Computed values

We ran DFT (LDA) on LaPtAuAl<sub>2</sub> [P4/nmm] and found that its electronic density of states near the Fermi level (within about 0.2 eV) is 0.650 states/eV per atom.
When PdPtGe [P4/nmm] is calculated with DFT (r2SCAN), the electronic density of states near the Fermi level (within about 0.2 eV) is 0.147 states/eV per atom.
When the (010) face of NbPd<sub>2</sub> [Immm] (11.7 Å thick film) is calculated with hybrid DFT (HSE06), the electronic density of states near the Fermi level (within about 0.2 eV) is 0.587 states/eV per atom.
We ran HISS on the (100) surface of Zr8Au [I4/mmm] (9.6 Å film) and found that its electronic density of states near the Fermi level (within about 0.2 eV) is 0.815 states/eV per atom.
When La<sub>2</sub>Rh<sub>2</sub>Pd [P4/mbm] is calculated with MS-B86bl, the electronic density of states near the Fermi level (within about 0.2 eV) is 0.441 states/eV per atom.
When MoPd<sub>2</sub>Au<sub>2</sub> [P-3m1] is calculated with DFT (LDA), the electronic density of states near the Fermi level (within about 0.2 eV) is 0.789 states/eV per atom.
We ran r²SCAN-L on TiRu<sub>3</sub>RhAl<sub>3</sub> [P4mm] (remark: doubtful) and found that its electronic density of states near the Fermi level (within about 0.2 eV) is 0.582 states/eV per atom.
When the (110) face of CrB-type HfAl (6.2 Å thick film) is calculated with DFT (r2SCAN), the electronic density of states near the Fermi level (within about 0.2 eV) is 1.060 states/eV per atom.
When the (100) surface of BaIrRhB2 [I-4m2] (5.8 Å film) is calculated with DFT (PBEsol), the electronic density of states near the Fermi level (within about 0.2 eV) is 0.497 states/eV per atom.
We ran HISS+SOC on the (101) face of Nb<sub>2</sub>WSi<sub>2</sub> [P4/mbm] (9.3 Å thick film) and found that its electronic density of states near the Fermi level (within about 0.2 eV) is 0.416 states/eV per atom.
When the (11-20) face of TiVMo<sub>2</sub>N<sub>4</sub> [P3m1] (7.0 Å thick film) is calculated with DFT (PBEsol), the electronic density of states near the Fermi level (within about 0.2 eV) is 0.569 states/eV per atom.
We ran hybrid DFT (HSE06) on the (0001) face of Ni<sub>2</sub>AgIn<sub>2</sub> [P-3m1] (10.4 Å thick film) and found that its electronic density of states near the Fermi level (within about 0.2 eV) is 0.415 states/eV per atom.
We ran PBEsol+SOC on the (10-10) face of Ta<sub>2</sub>VFe<sub>3</sub> [P6<sub>3</sub>/mmc] (4.2 Å thick film) (remark: doubtful) and found that its electronic density of states near the Fermi level (within about 0.2 eV) is 1.682 states/eV per atom, its maximum site-projected spin moment is 1.917 Bohr magnetons and its maximum on-site orbital magnetic moment (absolute value) is 0.093 Bohr magnetons.
We ran DFT (PBEsol) on the (100) face of Nb<sub>8</sub>Ir [I4/mmm] (19.4 Å thick film) and found that its electronic density of states near the Fermi level (within about 0.2 eV) is 0.931 states/eV per atom.
We ran BEEF-vdW on the (001) face of Pd<sub>5</sub>Al<sub>2</sub> [C2/c] (7.1 Å thick film) and found that its electronic density of states near the Fermi level (within about 0.2 eV) is 0.379 states/eV per atom.
When the (001) face of VNiGe [Pnma] (3.5 Å thick film) is calculated with DFT (r2SCAN), the electronic density of states near the Fermi level (within about 0.2 eV) is 0.883 states/eV per atom.